Calculated properties

formula; case; theory; remark; result
antipolar orthorhombic (Pbca) HfO2 with Al on 12.5% of the cation sites, Ti on 6.25% of the cation sites and compensating vacancies on 3.12% of the O sites; stress-free, one quasi-random Hf26Al4Ti2O62 cell; r²SCAN; "not checked against measurements; the polar phase is strongly distorted"; relative energy with respect to the ferroelectric Pca2_1 phase 20.3 meV per formula unit
diffusion of the Al vacancy along the metastable form of the Σ5 (310)[001] symmetric tilt grain boundary in θ-CuAl2; -; RPBE; "not checked against measurements; metastable, as the host can rebuild around the defect"; "migration barrier along [001] 0.48 eV; migration barrier along [1-30] 0.79 eV; minimum migration barrier over directions, relative to the bulk value -0.04 eV; migration barrier in the easiest direction minus the bulk's, plus the segregation energy -0.97 eV"